With r2SCAN+rVV10, we obtain for AgRh3Se8 in R-3, rhombohedral a bulk modulus of 108 GPa.